Computed values

formula; symmetry; case; functional; remark; result; observed
CsIn3; F222; -; DFT (r2SCAN); -; "a-axis length 10.08 Å; b-axis lattice constant 10.08 Å; cell length c 16.92 Å"; -
Ca2MgPt4Al3; P-4m2; Zn substitutional on Mg, on 1 of 4 sublattice sites; DFT (r2SCAN); -; DOS within ~0.4 eV of E_F 0.413 states/eV per atom; -
CdIn2Se4; I-42m; neutral missing Cd atom, supercell size: 28 atoms; HISS; doubtful: the cell, or its vacuum, may be too small for this result; "computed maximum bandgap in the neighbourhood of the Fermi energy 1.189 eV; computed electronic gap between occupied and empty levels 1.189 eV"; undoped CdIn2Se4 (α, P-42m): band gap 1.61 eV (83 K, indirect, photoconductivity)
Pd3Tl2Se2; R-3m; Te substitutional on Se, on 1 of 8 sublattice sites; LAK; -; DOS within ~0.4 eV of E_F 0.500 states/eV per atom; -
TaAu5; C2/m; -; hybrid DFT (HSE06); doubtful: it includes the strain energy of another functional's geometry; E_form 0.04 eV atom⁻¹; -
KPb2C2O6F; P6_3/mmc; -; rVV10; -; electron effective mass 0.57 m0; -
SrSn2Te3; C2/m; -; r²SCAN+SOC; -; E_form -0.81 eV atom⁻¹; -
Co2Pt3Ni4; C2/m; -; DFT (r2SCAN); -; magnetic moment per atom 0.92 Bohr magnetons per atom; -
ordered In0.5Al0.5S; Ima2; -; DFT (r2SCAN); -; computed E_gap 1.48 eV; -
Ca2ScMoO6; C2/m; -; hybrid DFT (HSE06); -; maximum atom-resolved spin moment 0.808 μ_B; -
Y6BiSe5; C2/m; Te substituting for Se (site 2 of 3), 1 in 15; DFT-PBEsol; -; DOS within ~0.4 eV of E_F 0.456 states/eV per atom; -
GeSi3C; R-3m; neutral antisite Ge on the Si sublattice (site 1 of 3), supercell size: 40 atoms; MS0; -; DOS within ~0.4 eV of E_F 0.042 states/eV per atom; -
Pb3SSe2; C2/c; (010) slab, 12.8 Å slab; DFT-PBEsol; -; ionization potential 4.61 eV; -
Zr2InN; Cmcm; (001) surface, 6.9 Å film; HSEsol; -; computed E_gap 0.00 eV; -
PtNiCu3; Imm2; -; r²SCAN+rVV10; -; E_form -0.03 eV atom⁻¹; -
Ga2TeS4; C2/m; -; rev-vdW-DF2; -; E_form -0.55 eV atom⁻¹; -